half-Heusler YAuPb, Au$_{Y}$ (q = 0) center, 24-atom cell, from the pure elements
functional: PBE
ΔE$_f$: 3.38 eV

HfSSe, Va$_{Hf}$ (q = 0) center in a sheet, 36-atom cell, from the pure elements
functional: PW91
remark: doubtful: it includes the strain energy of another functional's geometry
ΔE$_f$: 7.66 eV

Bi$_3$Te$_2$Se [P3m1], Va$_{Bi}$ (q = 0) center (site 4 of 6), 36-atom cell, from the pure elements
functional: PBE+D3(BJ)
remark: doubtful
ΔE$_f$: 2.25 eV

kalsilite (KAlSiO4) [P63], neutral Al vacancy, 42-atom cell, from the pure elements
functional: r2SCAN
remark: doubtful: it includes the strain energy of another functional's geometry
ΔE$_f$: 14.18 eV

AlB2N3 [Cmc21], neutral Al vacancy, 48-atom cell, from the pure elements
functional: SevenNet-0 (machine-learned potential)
ΔE$_f$: 6.13 eV

MgGeNSb [P3m1], Ge$_{i}$ (q = 0) center, 36-atom cell, from the pure elements
functional: r2SCAN
ΔE$_f$: 1.40 eV

InGaAlAs$_3$ (indium gallium aluminum arsenide) [Pm], As$_{Ga}$ (q = 0) center (site 2 of 2), 24-atom cell, from the pure elements
functional: PBEsol
ΔE$_f$: 1.92 eV

β-Si3N4 [P63/m], neutral N interstitial, 28-atom cell, N-rich
functional: SevenNet-0 (machine-learned potential)
ΔE$_f$: 4.73 eV

Al3PAsSb [P3m1], neutral Sb vacancy, 24-atom cell, from the pure elements
functional: PBEsol
remark: doubtful
ΔE$_f$: 2.72 eV

InAl$_2$P$_2$As [P3m1], In$_{As}$ (q = 0) center, 54-atom cell, from the pure elements
functional: PET-OMat-S+D3(BJ) (machine-learned potential)
ΔE$_f$: 3.18 eV

RuBr3 [P63/mcm], neutral Ru vacancy, under +1.2% of biaxial strain in the (0001) plane, 24-atom cell, Br-rich
functional: PET-OMat-S (machine-learned potential)
remark: doubtful: it includes the strain energy of another functional's geometry
ΔE$_f$: -0.42 eV

Si5C4Ge [Cm], neutral Ge-on-C antisite (site 3 of 4), 30-atom cell, from the pure elements
functional: PET-MAD-S 1.6 (machine-learned potential)
ΔE$_f$: 3.44 eV

rock salt PbTe, Cu$_{i}$ (q = 0) center, 32-atom cell, Pb-rich
functional: PBE
remark: doubtful
ΔE$_f$: 0.82 eV

Li2TiF6 [P42/mnm], neutral F vacancy (site 2 of 2), 36-atom cell, from the pure elements
functional: r2SCAN
remark: doubtful: it includes the strain energy of another functional's geometry
ΔE$_f$: 5.32 eV

WPt2 [Immm], neutral W vacancy, 27-atom cell, Pt-rich
functional: PBEsol
ΔE$_f$: 1.63 eV

SiO2 [C2], neutral O vacancy (site 3 of 5), 24-atom cell, Si-rich
functional: PBEsol
ΔE$_f$: 1.37 eV

In$_3$Ga$_2$As$_3$Sb$_2$ [Cm], In$_{Sb}$ (q = 0) center (next to 4 In), 30-atom cell, from the pure elements
functional: MACE-MPA-0+D3(BJ) (machine-learned potential)
ΔE$_f$: 0.94 eV

α-SnO [P4/nmm], Sn$_{i}$ (q = 0) center, 32-atom cell, O-rich
functional: PBE+D3(BJ)
ΔE$_f$: 6.54 eV

Ge$_3$Si [P$\bar{6}$m2], Va$_{Ge}$ (q = 0) center (site 3 of 3), 32-atom cell, Ge-rich
functional: PBEsol
ΔE$_f$: 2.12 eV

rock salt RbCl, Rb$_{i}$ (q = 0) center, 32-atom cell, Rb-rich
functional: PBE
remark: doubtful: it includes the strain energy of another functional's geometry
ΔE$_f$: 3.05 eV

TeSe5 [P1], neutral Se vacancy (site 2 of 5), 30-atom cell, Te-rich
functional: PBE
ΔE$_f$: 0.93 eV

ZrPtSe$_3$Te [P3m1], Va$_{Se}$ (q = 0) center (site 2 of 3), 24-atom cell, from the pure elements
functional: PBE+D3(BJ)
ΔE$_f$: 1.74 eV

Hf$_4$S$_2$Se$_3$Te$_3$ [P3m1], Va$_{Te}$ (q = 0) center (site 2 of 3), 36-atom cell, from the pure elements
functional: PBE+D3(BJ)
ΔE$_f$: 2.76 eV

Cu3TeS3Cl [R3m], neutral Te vacancy, 32-atom cell, from the pure elements
functional: WC
remark: doubtful: it includes the strain energy of another functional's geometry
ΔE$_f$: 1.75 eV